DFT results

- ZrSe2 on TeO2: HSE06 with r²SCAN's spin-orbit shift calculated lower sheet's gap 3.67 eV, calculated upper sheet's gap 1.08 eV
- 2D heterostructure MoTe2/PtSeS: HSE06 with r²SCAN's spin-orbit shift calculated lower sheet's gap 2.11 eV, calculated upper sheet's gap 1.37 eV
- 2D heterostructure GeBi2Te4/phosphorene: HSE06 with r²SCAN's spin-orbit shift calculated lower sheet's gap 1.55 eV
- SiH on PtO2: HSE06 with r²SCAN's spin-orbit shift (remark: unreliable, as it has next to no gap) calculated lower sheet's gap 3.43 eV, calculated upper sheet's gap 2.91 eV
- 2D heterostructure TeO2/ZrNBr: HSE06 with r²SCAN's spin-orbit shift calculated lower sheet's gap 2.58 eV, calculated upper sheet's gap 3.67 eV
- 2D heterostructure ZrSeS/ZrS2: HSE06 with r²SCAN's spin-orbit shift calculated lower sheet's gap 1.98 eV, calculated upper sheet's gap 1.38 eV
- 2D heterostructure HfSe2/MoTe2: HSE06 with r²SCAN's spin-orbit shift calculated lower sheet's gap 1.37 eV, calculated upper sheet's gap 1.13 eV
- ZrSe2 on WS2: HSE06 with r²SCAN's spin-orbit shift calculated lower sheet's gap 2.04 eV, calculated upper sheet's gap 1.08 eV
- PtSeS on MoSeTe: HSE06 with r²SCAN's spin-orbit shift calculated lower sheet's gap 1.59 eV, calculated upper sheet's gap 2.11 eV
- WSTe on HfS2: HSE06 with r²SCAN's spin-orbit shift (remark: unreliable, as it has next to no gap) calculated lower sheet's gap 2.01 eV, calculated upper sheet's gap 1.65 eV
- 2D heterostructure In2Se3-oct/GaS: HSE06 with r²SCAN's spin-orbit shift calculated lower sheet's gap 3.30 eV, calculated upper sheet's gap 1.50 eV
- TeO2 on PtO2: HSE06 with r²SCAN's spin-orbit shift calculated lower sheet's gap 3.43 eV, calculated upper sheet's gap 3.67 eV